Simulation summary

crystal & space group & functional & result & observed \\
\hline
LaAlSi & P-6m2 & DFT (r2SCAN) & theoretical density 4.64 g/cc; cohesive energy of the solid 4.80 eV atom⁻¹; total DOS at the Fermi energy 0.227 per eV per atom & - \\
TiMnSb & Pnma & DFT (r2SCAN) & theoretical density 6.78 g/cc; decomposition energy ΔEd (compound minus competing phases) 17 meV per atom; cohesive energy of the solid 3.87 eV atom⁻¹; total DOS at the Fermi energy 0.29 per eV per atom & - \\
YInTe2 & R-3m & r²SCAN+rVV10 & theoretical density 5.73 g/cc; decomposition energy ΔEd (compound minus competing phases) 19 meV per atom; cohesive energy of the solid 4.14 eV atom⁻¹ & - \\
KYZnTe3 & Cmcm & r²SCAN+rVV10 & theoretical density 4.92 g/cc; decomposition energy ΔEd (compound minus competing phases) 15 meV per atom; cohesive energy of the solid 3.68 eV atom⁻¹ & - \\
Mn3O & P4/nmm & DFT (r2SCAN) & theoretical density 6.08 g/cc; decomposition energy ΔEd (compound minus competing phases) 64 meV per atom; cohesive energy of the solid 4.02 eV atom⁻¹; total DOS at the Fermi energy 0.39 per eV per atom & - \\
LaF3 & P63/mmc & r²SCAN+D4 & theoretical density 6.40 g/cc; decomposition energy ΔEd (compound minus competing phases) 252 meV per atom & LaF3 (P-3c1): density 5.936 g/cm³ \\
Sr4ON2 & I4/mmm & DFT (r2SCAN) & theoretical density 4.34 g/cc; cohesive energy of the solid 3.94 eV atom⁻¹; total DOS at the Fermi energy 0.51 per eV per atom & - \\
Mn3FeCo4Sb2 & R-3m & DFT (r2SCAN) & theoretical density 9.01 g/cc; decomposition energy ΔEd (compound minus competing phases) 111 meV per atom; cohesive energy of the solid 3.93 eV atom⁻¹; total DOS at the Fermi energy 0.26 per eV per atom & - \\
InAl2Sb3 & Cc & r²SCAN+rVV10 & theoretical density 4.80 g/cc; decomposition energy ΔEd (compound minus competing phases) 1 meV per atom; cohesive energy of the solid 3.31 eV atom⁻¹ & - \\
RbCa2Mo2ReO12 & P2/c & DFT (r2SCAN) & theoretical density 4.67 g/cc; decomposition energy ΔEd (compound minus competing phases) 26 meV per atom; cohesive energy of the solid 5.71 eV atom⁻¹ & - \\
K4Pd3S2 & P-3m1 & DFT (r2SCAN) & theoretical density 4.02 g/cc; decomposition energy ΔEd (compound minus competing phases) 151 meV per atom; cohesive energy of the solid 3.09 eV atom⁻¹ & - \\
Ca3Cd2As2Se2 & R-3m & DFT (r2SCAN) & theoretical density 4.78 g/cc; decomposition energy ΔEd (compound minus competing phases) 11 meV per atom; cohesive energy of the solid 3.57 eV atom⁻¹ & - \\